Calculated properties

| formula | space group | case | theory | remark | result | experiment |
|---|---|---|---|---|---|---|
| Ba3In2O6 | I4/mmm | - | r²SCAN with independent particles and G0W0's gap, where absorption reaches 1 per μm | by direct transitions alone, 0.62 eV above the indirect gap | threshold energy hν for an absorption coefficient of 1 per micron 3.05 eV | - |
| Fe$_2$KAsSe | Amm2 | - | r²SCAN | - | ΔH$_f$ -0.57 eV per atom | - |
| SbAsTe$_3$ | P-3m1 | - | r²SCAN | - | electron effective mass for density of states calculations 0.72 m_0; smallest principal electron effective mass from r2SCAN 0.12 m_0; r²SCAN conduction-band effective mass in the heavy-mass direction 0.21 m_0; interband spacing to the next-higher band at the electron band edge 0.43 eV; hole DOS mass 0.43 m_0; smallest principal effective mass of holes 0.33 m_0 | - |
| LiRaCl3 | I4/mcm | - | r²SCAN | - | ΔH$_f$ -2.55 eV per atom | - |
| CaGeN$_2$ | Pna2$_1$ | - | r²SCAN | - | electron effective mass 0.35 m_0 | - |
| Ga$_8$Ru$_3$Pa$_3$ | Immm | - | r²SCAN | - | ΔH$_f$ -0.52 eV per atom | - |
| AlNiTh | P-62m | - | GGA-PBEsol | - | calculated bandgap energy 0.00 eV | - |
| NH3OF4 | P1 | - | HSE | - | calculated minimum vertical gap between the valence and conduction bands 5.46 eV | - |
| RbAu2Zn3 | P6/mmm | - | r²SCAN | - | ΔH$_f$ -0.19 eV per atom | - |
| W$_2$B$_3$ | Cmcm | - | r²SCAN | - | ΔH$_f$ -0.19 eV per atom | - |
| ThNa$_2$Sb$_2$ | P-3m1 | temperature: 600, carriers: holes, doping: 19 | derived from strained cells' stresses (r²SCAN+rVV10) | - | longitudinal speed of sound 3.5 km s⁻¹ | - |
| TaO2Br | Cmcm | - | the Bethe-Salpeter equation (on r²SCAN's bands) | - | BSE binding energy of the lowest singlet exciton 0.274 eV | - |
| PtCaSr$_3$ | Pm-3m | - | r²SCAN | - | imaginary part of the interband dielectric function averaged over 800–2500 nm 28.7; spectrally averaged (700–1350 nm) volume-normalised absorption of a small nanosphere in water 6.3 μm² per μm³; spectrally averaged (400–700 nm) volume-normalised absorption of a small nanosphere in water 51.8 μm² per μm³ | - |
| In$_2$Se$_2$S | Cc | - | GGA-PBEsol | - | magnetization M 0.00 μB per atom | - |
| Ti2B2C | P63/mmc | - | r²SCAN | - | atomic volume 9.2 A^3/atom | - |
| Bi$_2$SeS$_2$ | P3m1 | - | r²SCAN, of the electrons alone, at long wavelengths | - | refractive index 3.334; birefringence 1.092 | - |
| K4CO4 | I-4 | - | r²SCAN | - | ΔH$_f$ -1.48 eV per atom | - |
| Al$_3$ZnIr$_4$ | Im-3m | - | r²SCAN | - | 300 K resistivity of 8-nm-wide square nanowires calculated with the r²SCAN functional 19.0 μΩ-cm; electronic contribution to the thermal conductivity at 300 K 322 W m-1 K-1 | - |
| La$_3$CaH$_2$ | R3m | - | r²SCAN | - | max. atomic moment 0.26 μ_B; saturation magnetisation μ_0M_s 0.00 T; magnitude of the spin polarisation of the Fermi-level density of states 0.0 %; E(lowest non-FM order) − E(FM) -18.2 meV per magnetic atom | - |
| Al2S3 | Cc | - | HSE06+D3 | - | ΔH$_f$ -1.20 eV per atom | Al2S3 (P61): formation enthalpy -172.9 kcal/mol (298 K, combustion microbomb calorimetry) |
| SnZnCs$_2$Se$_4$ | I-42m | - | r²SCAN | - | pressure coefficient of the mean refractive index 43.02 10⁻³ per GPa; stress-optical constant C$_{max}$ 45.14 per TPa; maximum acousto-optic figure of merit M$_2$ for longitudinal waves 76.3 10⁻¹⁵ s³/kg | - |
| ZnY$_3$C | Cmcm | - | GGA-PBEsol | - | ΔH$_f$ -0.29 eV per atom | - |
| PdHg$_2$Rb$_2$Cl$_8$ | C2/m | - | r²SCAN+rVV10 | - | magnetization M 0.00 μB per atom | - |
| calcium scandium silicate garnet | - | - | HSE06, on the structure from r²SCAN, of the electrons alone, at long wavelengths | - | index of refraction calculated with HSE06 1.782; HSE06 birefringence 0.000 | - |